First-principles data

[transition-state theory on r2SCAN+rVV10 (no better than guessing on published processes)] clean germanium (100) with p(2×2) buckled dimers versus amorphous SiO2 with OH groups at a density of 4.1 nm⁻², initial uptake of Ge2H6 with no inhibitor, precursor supplied at 10 Pa (remark: this method missed its lab check on sticking probabilities; first steps on ideal surfaces, not a film's selectivity; one patch of a glass that a learned potential made; the limits are for a further step that takes 1 s or no time; the slab has a lower form; this approach missed its lab check on selectivity; uptake on bare Ge may be too low): lower bound for the base-10 logarithm of the ratio of uptake rates on clean, unterminated Ge versus SiO2 at 400 °C = 10.4, lower bound for the base-10 logarithm of the ratio of uptake rates on clean, unterminated Ge versus SiO2 at 500 °C = 7.7, lower bound for the base-10 logarithm of the ratio of uptake rates on clean, unterminated Ge versus SiO2 at 600 °C = 5.5, upper limit on the base-10 logarithm of the ratio of precursor uptake rates on bare germanium versus SiO2 at 400 °C = 12.2, upper limit on the base-10 logarithm of the ratio of precursor uptake rates on bare germanium versus SiO2 at 500 °C = 10.9, upper limit on the base-10 logarithm of the ratio of precursor uptake rates on bare germanium versus SiO2 at 600 °C = 9.9